We ran DFT (PBEsol) on F diffusion along the Σ11 (332)[1-10] symmetric tilt grain boundary in bcc Mo (remark: the same calculation in r2SCAN missed its lab check) and found that its diffusion barrier of interstitial F along [1-10] is 2.10 eV and its diffusion barrier of interstitial F along [11-3] is 0.99 eV.